SnIn$_2$AgAuCu (#25)
functional: HSE
mean atomic volume: 21.9 A^3/atom

Heusler FeCo$_2$Si, Pd$_{Fe}$ defect, 1 out of 8
functional: WC
remark: doubtful
total spin magnetic moment of the cell: 37.8 Bohr magnetons

ICl (Cm), neutral I-on-Cl antisite (1-fold site), 32-atom cell
functional: r2SCAN+D3(BJ)
average outward movement of the atoms coordinating the defect site: 0.074 Å
largest displacement of a host atom: 0.320 Å

Co$_2$RhMo (#156), (11$\bar{2}$0) facet, d$_{slab}$ = 4.0 Å
functional: r²SCAN
density of states within about 0.2 eV of the Fermi energy: 0.813 states/eV per atom
spin polarisation near the Fermi level: -28.81 %
highest spin magnetic moment among all atomic sites: 2.188 Bohr magnetons

Ti3MoCo2Ge3 (Amm2)
functional: DFT-LDA
theoretical electronic band gap: 0.00 eV

ScRbCs$_2$F$_6$, (110)-oriented film, thickness ≈ 13 Å, indices referred to the ordered cell, H substituted for the outermost F
functional: r²SCAN
E$_{vac}$ − E$_{CBM}$: 1.07 eV

NbMnZn$_2$O$_6$ (#1)
functional: PBEsol+DMFT
theoretical electronic band gap: 1.88 eV

Al$_2$In$_4$P$_3$As$_3$ (#156), Si$_{Al}$ defect (site 1 of 2), 1 out of 8
functional: HSEsol
remark: doubtful
theoretical largest gap near E$_F$: 0.463 eV
total spin magnetic moment of the cell: 0.000 Bohr magnetons
highest spin magnetic moment among all atomic sites: 0.000 Bohr magnetons

InCu$_2$Pd$_8$ (#12), (100) facet, d$_{slab}$ = 13.2 Å
functional: HSEsol
theoretical electronic band gap: 0.00 eV

Ni$_3$CdCs$_4$F$_{12}$ (#166)
functional: r2SCAN+rVV10
highest spin magnetic moment among all atomic sites: 1.747 Bohr magnetons

AlMg$_2$Ca$_3$ (#65), neutral V$_{Ca}$ defect (next to 3 Al, 6 Ca and 5 Mg), 36-atom host supercell
functional: GGA-PBEsol
density of states within about 0.4 eV of the Fermi energy: 0.731 states/eV per atom

Al$_5$Ga$_5$CdO$_{16}$ (#8), neutral V$_{O}$ defect (site 8 of 12), 27-atom host supercell
functional: r²SCAN
average outward movement of the atoms coordinating the defect site: -0.157 Å
largest displacement of a host atom: 0.966 Å

FePt5 (P-62m), (10-10) surface, 4.1 Å film
functional: HSE03
magnetization M: 1.15 Bohr magnetons per atom

CuBaO$_2$ (#152)
functional: GGA-PBEsol
lowest optical phonon frequency at Γ (imaginary shown as negative): 73.42 cm-1

Ta3Ag2, (110) film, about 7 Å thick, with Cu for the outermost Ag
functional: HSE12s
theoretical electronic band gap: 0.00 eV

SiO2 (P1), Pd substituting for Si (site 2 of 4), 1 in 8
functional: rSCAN
remark: doubtful: it includes the strain energy of another functional's geometry
substitution energy: 10.82 eV

CuYSTe (#14)
functional: r²SCAN
mean atomic volume: 21.7 A^3/atom

Y$_3$Te$_2$S$_2$ (#12), (001) facet, d$_{slab}$ = 7.2 Å
functional: r²SCAN
average distance from each atom to its closest neighbor: 2.800 Å
film thickness measured between the outermost atomic centers: 5.609 Å
separation of the closest pair of atoms: 2.703 Å

GaIn$_3$NAs$_3$ (#1), Si$_{Ga}$ defect, 1 out of 4
functional: HSE
substitution energy: 0.41 eV

SnSeTe (#12), (110) facet, d$_{slab}$ = 3.8 Å
functional: HSE
theoretical direct gap E$_g$,dir: 2.115 eV

HfNbCoSi2 (C2/m), (010) surface, 3.8 Å film
functional: GGA-PBEsol
work function Φ: 4.48 eV

BiPd$_2$Sr (#166), neutral Pd$_{i}$ defect, 32-atom host supercell, chemical potentials taken from the elemental phases
functional: r2SCAN+SOC
remark: doubtful: it includes the strain energy of another functional's geometry
formation enthalpy: -0.23 eV

Ga$_2$CuLaMg (#119), (100) facet, d$_{slab}$ = 8.5 Å
functional: r2SCAN+SOC
work function Φ: 3.15 eV

IrPTe (#14), (001) facet, d$_{slab}$ = 12.1 Å
functional: HSE
theoretical direct gap E$_g$,dir: 0.759 eV